Relaxed structures from a DFT study of Zn on Al's site at the Al core of the 30° Shockley partial in AlP (F-43m)

They can include metastable forms and reference structures, such as a clean host or a free molecule. Learned potentials proposed many of the starting structures, and made any amorphous part.

The defect in the dipole's cell (Al287P288Zn, net moment 1 μB), relaxed in r2SCAN:
576
Lattice="20.7067 -18.9869 0.9243 19.6401 18.9869 -0.847 0 0 15.4947" pbc="T T T"
P 12.065 9.081 -0.362
Al 27.741 9.869 -0.305
P 16.599 5.922 -0.197
P 23.321 5.913 -0.167
Al 18.842 6.704 -0.165
Al 25.552 6.699 -0.221
P 18.814 9.074 -0.181
P 25.518 9.069 -0.227
Al 14.318 9.865 -0.247
Al 21.052 9.859 -0.176
P 14.344 12.239 -0.225
Al 16.593 13.029 -0.152
Al 23.284 13.017 -0.174
P 21.161 2.753 -0.085
Al 23.391 3.542 -0.108
Al 16.668 3.556 -0.13
P 21.053 12.23 -0.144
P 16.657 15.401 -0.068
P 23.306 15.388 -0.101
Al 14.694 0.402 0.04
Al 21.283 0.385 0.034
Al 18.907 16.206 -0.046
P 12.531 -0.445 0.128
Al 25.955 -2.76 0.228
Al 12.555 -2.82 0.273
P 28.296 -6.706 0.374
Al 10.359 -6.08 0.448
P 30.566 -3.47 0.37
Al 30.541 -5.863 0.462
P 10.395 -3.754 0.453
P 8.1 -6.761 0.571
Al 5.88 -2.795 0.682
Al 32.845 -2.721 0.778
P 5.931 -0.411 0.815
Al 3.773 0.428 0.92
P 39.811 -0.406 1.021
P 33.042 -0.386 1.135
Al 37.59 0.393 1.079
P 4.087 2.783 1.158
Al 6.362 3.552 1.224
P 6.419 5.924 1.326
Al 33.32 3.63 1.408
P 33.361 5.992 1.451
Al 8.68 6.686 1.501
P 9.252 -0.593 1.613
P 11.029 2.714 1.609
P 31.115 2.927 1.606
P 13.214 5.917 1.65
Al 28.885 6.761 1.599
P 28.868 9.121 1.617
Al 10.941 9.898 1.554
Al 13.269 3.547 1.724
P 26.673 5.927 1.711
Al 15.463 6.705 1.728
P 15.447 9.077 1.703
Al 24.403 9.855 1.718
P 24.396 12.225 1.747
P 17.796 2.759 1.828
P 24.51 2.756 1.834
Al 20.033 3.545 1.84
Al 26.731 3.553 1.766
P 19.965 5.914 1.779
Al 22.201 6.7 1.769
P 22.17 9.07 1.757
Al 17.693 9.864 1.754
P 17.707 12.236 1.786
Al 19.947 13.027 1.803
P 29.052 -0.415 1.946
Al 24.649 0.386 1.945
Zn 31.095 0.64 1.93
P 20 15.4 1.884
Al 22.236 16.204 1.863
P 15.72 -0.399 2.031
P 22.424 -0.407 1.974
Al 11.358 0.385 1.982
Al 17.943 0.394 1.985
P 18.096 -16.217 2.12
Al 20.326 -15.417 2.085
P 20.328 -3.559 2.106
Al 15.851 -2.768 2.135
Al 22.564 -2.774 2.111
P 20.392 -13.044 2.164
Al 22.632 -12.255 2.174
Al 15.945 -12.229 2.221
P 15.946 -9.862 2.248
P 22.655 -9.882 2.202
Al 18.177 -9.082 2.204
Al 24.899 -9.097 2.246
P 18.153 -6.712 2.189
P 24.891 -6.725 2.219
Al 20.388 -5.928 2.173
P 13.633 -3.571 2.232
P 27.098 -3.563 2.199
Al 29.34 -2.731 2.241
Al 13.675 -5.944 2.269
Al 27.136 -5.931 2.287
Al 9.224 -2.899 2.304
P 29.408 -9.912 2.383
Al 11.468 -9.109 2.376
P 11.454 -6.746 2.409
P 31.666 -6.7 2.428
Al 6.981 -5.981 2.518
Al 33.926 -5.94 2.627
P 6.997 -3.615 2.569
Al 7.242 0.395 2.624
P 33.981 -3.57 2.706
Al 36.246 -2.781 2.798
P 2.747 -0.407 2.868
Al 0.535 0.403 2.921
P 36.461 -0.413 2.994
Al 34.242 0.38 3.04
P 7.543 2.717 3.145
P 34.404 2.764 3.304
Al 32.239 6.748 3.406
Al 9.824 3.462 3.482
Al 30.017 3.688 3.527
P 9.818 5.856 3.465
P 29.99 6.037 3.534
P 12.065 9.079 3.514
Al 12.063 6.692 3.566
Al 25.554 6.711 3.65
P 25.525 9.082 3.646
Al 14.316 9.868 3.629
Al 27.75 9.884 3.567
P 14.406 2.753 3.699
P 27.843 2.767 3.701
Al 16.656 3.543 3.748
P 16.594 5.913 3.679
P 23.325 5.917 3.705
Al 18.838 6.7 3.71
P 18.816 9.072 3.693
Al 21.055 9.861 3.698
P 14.336 12.245 3.652
P 21.066 12.236 3.729
Al 16.586 13.029 3.724
Al 23.3 13.028 3.7
Al 27.937 0.383 3.843
P 21.162 2.755 3.786
Al 23.388 3.547 3.762
P 16.641 15.402 3.811
P 23.357 15.406 3.77
Al 18.889 16.203 3.831
P 19.086 -0.405 3.915
P 25.726 -0.411 3.919
Al 14.538 0.393 3.935
Al 21.303 0.388 3.899
P 21.433 -16.211 4.018
Al 23.679 -15.414 4.028
Al 19.204 -2.772 4.035
P 12.278 -0.409 4.048
Al 16.982 -15.42 4.07
P 17.043 -13.042 4.144
P 23.751 -13.043 4.114
Al 19.274 -12.251 4.109
P 19.29 -9.877 4.139
Al 21.528 -9.091 4.136
P 21.511 -6.719 4.118
Al 17.033 -5.933 4.128
Al 23.754 -5.936 4.142
P 16.979 -3.564 4.067
P 23.698 -3.567 4.07
Al 25.939 -2.772 4.102
Al 26 -12.257 4.178
P 26.033 -9.881 4.195
Al 14.827 -9.091 4.197
P 14.806 -6.724 4.19
P 28.295 -6.705 4.248
P 30.565 -3.476 4.239
Al 12.491 -2.775 4.153
P 12.601 -9.882 4.283
Al 28.284 -9.091 4.297
Al 10.306 -5.919 4.33
Al 30.542 -5.872 4.335
P 10.257 -3.511 4.342
P 8.093 -6.736 4.444
Al 5.956 -2.792 4.55
Al 32.85 -2.757 4.635
P 6.226 -0.415 4.642
Al 3.959 0.394 4.766
Al 31.062 0.652 4.843
P 39.743 -0.408 4.905
P 33.137 -0.409 4.991
Al 37.527 0.399 4.966
P 4.119 2.764 5.024
Al 6.382 3.541 5.081
P 6.428 5.917 5.188
Al 33.341 3.62 5.262
P 33.356 5.981 5.327
P 31.119 2.911 5.443
Al 8.684 6.686 5.368
Al 10.942 9.898 5.428
P 10.984 2.684 5.51
P 13.203 5.899 5.528
Al 28.876 6.77 5.484
P 28.865 9.127 5.493
Al 13.246 3.522 5.608
Al 26.716 3.561 5.622
P 26.666 5.933 5.583
Al 15.455 6.696 5.601
Al 22.203 6.698 5.643
P 15.445 9.07 5.574
P 22.17 9.068 5.631
Al 17.691 9.86 5.626
Al 24.402 9.85 5.593
P 24.391 12.219 5.626
P 17.802 2.759 5.699
P 24.499 2.757 5.706
Al 20.038 3.544 5.714
P 19.967 5.913 5.652
P 17.709 12.233 5.655
Al 19.949 13.026 5.672
P 20.005 15.4 5.746
Al 22.241 16.208 5.72
P 15.738 -0.406 5.842
P 29.148 -0.369 5.779
Al 17.956 0.393 5.828
Al 24.611 0.388 5.835
P 22.397 -0.411 5.86
P 18.079 -16.214 5.997
Al 20.314 -15.415 5.962
P 20.387 -13.042 6.039
Al 22.627 -12.248 6.049
P 20.323 -3.563 5.987
Al 15.852 -2.774 5.991
Al 22.557 -2.777 5.989
Al 15.942 -12.235 6.094
P 15.942 -9.867 6.128
P 22.655 -9.875 6.076
Al 18.173 -9.085 6.081
Al 24.901 -9.09 6.122
P 18.149 -6.715 6.069
P 24.898 -6.715 6.093
Al 13.679 -5.95 6.126
Al 20.384 -5.932 6.05
P 13.635 -3.58 6.064
P 27.114 -3.542 6.07
Al 29.362 -2.716 6.112
Al 11.236 0.374 6.068
Al 11.467 -9.114 6.218
P 11.456 -6.752 6.214
Al 27.145 -5.919 6.161
P 29.41 -9.912 6.255
P 31.665 -6.699 6.304
Al 6.976 -5.992 6.405
Al 9.196 -2.894 6.406
Al 33.921 -5.929 6.505
P 6.975 -3.63 6.483
P 33.963 -3.551 6.596
Al 36.233 -2.773 6.679
P 2.77 -0.399 6.669
Al 0.55 0.403 6.746
Al 7.118 0.418 6.714
P 36.395 -0.399 6.891
Al 34.168 0.423 6.994
P 7.505 2.753 7.042
P 9.206 -0.584 7.085
P 34.386 2.789 7.192
P 9.811 5.87 7.341
Al 32.232 6.754 7.282
Al 9.801 3.481 7.37
Al 30.001 3.632 7.399
P 29.997 5.995 7.395
Al 12.061 6.696 7.439
P 12.065 9.082 7.387
Al 27.741 9.869 7.445
Al 25.549 6.7 7.53
P 25.518 9.069 7.522
Al 14.318 9.868 7.499
P 14.342 12.245 7.519
P 14.43 2.757 7.569
P 27.818 2.782 7.562
Al 23.389 3.543 7.643
Al 16.669 3.555 7.618
P 16.6 5.921 7.551
P 23.32 5.913 7.582
Al 18.843 6.703 7.583
P 18.815 9.073 7.566
Al 21.053 9.858 7.572
P 21.054 12.229 7.603
Al 16.593 13.031 7.593
Al 23.285 13.016 7.574
P 23.307 15.388 7.646
Al 27.972 0.42 7.674
P 21.16 2.753 7.664
P 16.655 15.404 7.675
Al 18.905 16.207 7.699
P 19.051 -0.402 7.798
P 25.758 -0.401 7.765
Al 14.695 0.402 7.789
Al 21.279 0.384 7.785
P 21.438 -16.212 7.881
Al 16.976 -15.418 7.95
Al 23.686 -15.416 7.888
P 16.96 -3.558 7.943
P 23.705 -3.562 7.941
Al 19.19 -2.77 7.911
P 12.532 -0.445 7.876
P 17.039 -13.042 8.019
P 23.753 -13.044 7.978
Al 19.272 -12.252 7.984
Al 26.005 -12.267 8.045
P 19.291 -9.878 8.013
Al 21.529 -9.091 8.011
P 21.515 -6.719 7.992
Al 17.021 -5.929 8.004
Al 23.757 -5.932 8.016
Al 12.556 -2.821 8.021
Al 25.946 -2.763 7.974
P 26.034 -9.888 8.067
Al 14.815 -9.087 8.072
P 14.79 -6.716 8.067
P 28.293 -6.707 8.122
P 30.558 -3.476 8.117
P 12.581 -9.863 8.157
Al 28.284 -9.094 8.17
Al 10.359 -6.08 8.197
Al 30.539 -5.871 8.21
P 10.396 -3.754 8.201
P 8.1 -6.761 8.32
Al 5.881 -2.795 8.429
Al 32.828 -2.72 8.533
P 5.932 -0.411 8.562
Al 3.774 0.428 8.666
P 39.795 -0.404 8.761
Al 37.57 0.396 8.815
P 32.992 -0.361 8.901
P 4.088 2.783 8.906
Al 6.363 3.552 8.972
P 6.419 5.924 9.073
Al 33.31 3.615 9.158
P 33.35 5.978 9.2
Al 8.68 6.687 9.248
P 31.083 2.919 9.322
Al 10.941 9.899 9.302
P 9.253 -0.593 9.361
P 11.029 2.714 9.357
P 13.215 5.918 9.397
Al 28.885 6.755 9.35
P 15.447 9.079 9.447
P 28.869 9.116 9.364
Al 13.27 3.547 9.471
Al 26.733 3.551 9.523
P 19.966 5.914 9.528
P 26.674 5.925 9.46
Al 15.464 6.706 9.474
Al 22.202 6.699 9.519
P 22.17 9.07 9.506
Al 17.693 9.865 9.5
Al 24.403 9.854 9.468
P 17.707 12.238 9.531
P 24.396 12.224 9.496
Al 19.947 13.028 9.549
P 29.001 -0.421 9.622
P 17.798 2.759 9.577
P 24.512 2.755 9.584
Al 20.035 3.545 9.591
P 20 15.401 9.628
Al 22.236 16.205 9.608
P 22.423 -0.408 9.725
Al 11.358 0.385 9.73
Al 17.945 0.394 9.735
Al 24.648 0.386 9.702
Al 20.32 -15.418 9.831
P 15.721 -0.399 9.779
P 18.086 -16.217 9.866
P 20.389 -13.045 9.911
Al 22.63 -12.256 9.921
P 22.654 -9.883 9.95
P 18.151 -6.716 9.937
Al 20.386 -5.93 9.921
P 20.327 -3.561 9.854
P 27.094 -3.56 9.947
Al 15.851 -2.769 9.883
Al 22.563 -2.775 9.86
Al 31.061 0.644 9.927
Al 15.937 -12.237 9.969
P 15.941 -9.869 9.996
Al 18.173 -9.086 9.952
Al 24.899 -9.097 9.993
P 24.891 -6.724 9.966
Al 13.675 -5.945 10.017
Al 27.136 -5.93 10.036
P 13.633 -3.572 9.98
Al 29.335 -2.736 9.987
P 29.408 -9.911 10.131
Al 11.468 -9.112 10.125
Al 9.224 -2.899 10.052
P 11.454 -6.748 10.157
P 31.667 -6.698 10.176
Al 6.981 -5.981 10.267
P 6.997 -3.615 10.317
Al 33.927 -5.935 10.372
Al 7.242 0.395 10.372
P 33.98 -3.562 10.451
Al 36.249 -2.78 10.544
P 2.745 -0.406 10.61
P 36.463 -0.412 10.736
Al 0.531 0.404 10.66
Al 34.242 0.367 10.827
P 7.543 2.717 10.893
P 34.39 2.758 11.058
Al 9.824 3.462 11.229
P 9.818 5.856 11.213
Al 32.239 6.745 11.16
Al 30.036 3.676 11.304
P 29.994 6.027 11.281
Al 12.063 6.692 11.313
P 12.065 9.079 11.261
Al 27.751 9.881 11.315
P 14.406 2.753 11.447
P 27.858 2.756 11.449
P 16.594 5.914 11.425
Al 25.557 6.707 11.402
P 18.815 9.073 11.44
P 25.526 9.079 11.394
Al 14.316 9.868 11.374
Al 21.055 9.862 11.445
P 14.337 12.244 11.395
Al 23.299 13.029 11.447
P 21.167 2.755 11.536
Al 16.656 3.543 11.495
Al 23.395 3.545 11.515
P 23.327 5.916 11.454
Al 18.838 6.701 11.457
P 21.065 12.237 11.476
Al 16.587 13.029 11.47
P 23.355 15.407 11.517
Al 27.971 0.37 11.602
P 16.643 15.401 11.557
Al 18.89 16.204 11.576
P 19.09 -0.404 11.665
P 25.746 -0.408 11.667
Al 14.538 0.393 11.682
Al 21.309 0.388 11.653
P 21.431 -16.21 11.761
Al 16.971 -15.423 11.818
Al 23.677 -15.414 11.773
P 16.98 -3.564 11.814
P 23.7 -3.565 11.818
Al 19.205 -2.772 11.784
P 12.277 -0.409 11.796
P 17.039 -13.045 11.891
P 23.751 -13.042 11.86
Al 19.271 -12.253 11.856
Al 26.001 -12.256 11.925
P 19.289 -9.878 11.886
P 26.034 -9.879 11.942
Al 14.827 -9.093 11.945
Al 21.527 -9.091 11.883
P 14.806 -6.725 11.937
P 21.512 -6.719 11.865
Al 17.033 -5.933 11.876
Al 23.755 -5.935 11.891
Al 12.491 -2.776 11.9
Al 25.941 -2.768 11.855
P 12.602 -9.885 12.031
Al 28.286 -9.088 12.045
P 28.299 -6.7 11.995
P 30.573 -3.461 11.985
Al 10.305 -5.92 12.078
Al 30.545 -5.861 12.082
P 10.257 -3.512 12.089
P 8.094 -6.738 12.192
Al 5.955 -2.791 12.298
Al 32.869 -2.749 12.397
P 6.224 -0.415 12.388
Al 3.956 0.395 12.511
Al 31.132 0.644 12.529
P 39.752 -0.408 12.647
Al 37.539 0.399 12.709
P 33.205 -0.427 12.8
P 4.118 2.765 12.77
Al 6.381 3.541 12.828
P 6.428 5.917 12.935
Al 33.34 3.619 13.028
P 33.361 5.982 13.078
Al 8.684 6.687 13.115
P 31.132 2.902 13.22
Al 28.882 6.764 13.234
P 28.867 9.123 13.239
Al 10.941 9.901 13.174
P 10.984 2.684 13.257
P 13.202 5.899 13.275
P 26.673 5.924 13.332
Al 15.455 6.696 13.348
P 15.444 9.07 13.32
Al 24.402 9.851 13.34
P 17.802 2.759 13.446
Al 13.245 3.522 13.355
Al 26.736 3.548 13.38
P 19.967 5.914 13.399
Al 22.203 6.698 13.39
P 22.169 9.069 13.378
Al 17.69 9.86 13.373
P 17.708 12.233 13.403
P 24.391 12.219 13.373
Al 19.948 13.027 13.419
P 29.195 -0.352 13.539
P 24.512 2.755 13.457
Al 20.038 3.545 13.461
P 20.004 15.401 13.494
Al 22.24 16.209 13.468
P 15.739 -0.405 13.589
P 22.414 -0.408 13.611
Al 17.956 0.393 13.575
Al 24.636 0.386 13.591
P 18.079 -16.213 13.74
Al 20.313 -15.414 13.706
P 20.326 -3.56 13.735
Al 15.852 -2.774 13.738
Al 22.562 -2.775 13.738
P 20.388 -13.041 13.785
Al 15.944 -12.233 13.845
Al 22.627 -12.247 13.795
P 22.657 -9.874 13.823
Al 18.175 -9.084 13.829
P 18.151 -6.713 13.816
P 24.901 -6.713 13.84
Al 20.386 -5.93 13.798
P 13.635 -3.58 13.811
P 27.124 -3.537 13.818
Al 11.235 0.374 13.815
P 15.944 -9.865 13.876
Al 24.902 -9.088 13.869
Al 13.679 -5.95 13.873
Al 27.149 -5.913 13.909
Al 29.372 -2.696 13.862
P 29.409 -9.912 14.002
Al 11.468 -9.114 13.966
P 11.456 -6.752 13.961
P 31.665 -6.697 14.05
Al 6.976 -5.992 14.152
P 6.974 -3.63 14.229
Al 9.195 -2.894 14.153
Al 33.925 -5.939 14.253
P 33.976 -3.571 14.344
Al 36.24 -2.775 14.428
P 2.772 -0.399 14.417
Al 0.552 0.403 14.494
Al 7.116 0.418 14.461
P 36.447 -0.406 14.644
P 9.204 -0.584 14.832
Al 34.229 0.41 14.768
P 7.503 2.753 14.789
P 34.403 2.787 14.946
Al 32.235 6.759 15.03
Al 9.8 3.481 15.117
P 9.81 5.869 15.088
P 30.002 5.997 15.147
Al 30.029 3.631 15.178
Al 12.06 6.696 15.186
P 14.43 2.757 15.316
P 27.841 2.775 15.322
P 19.053 -0.401 15.543
P 25.795 -0.396 15.523
Al 28.03 0.41 15.46
P 21.438 -16.211 15.627
Al 23.686 -15.416 15.634
Al 16.984 -15.416 15.7
P 23.754 -13.044 15.725
Al 19.277 -12.249 15.732
P 21.518 -6.716 15.739
P 16.961 -3.556 15.69
P 23.711 -3.559 15.689
Al 19.191 -2.769 15.657
P 17.046 -13.039 15.767
Al 26.006 -12.266 15.792
P 19.295 -9.876 15.76
P 26.035 -9.887 15.814
Al 14.817 -9.084 15.819
Al 21.532 -9.088 15.758
P 14.791 -6.714 15.814
Al 17.023 -5.927 15.751
Al 23.76 -5.929 15.763
P 12.583 -9.858 15.904
Al 28.285 -9.093 15.917
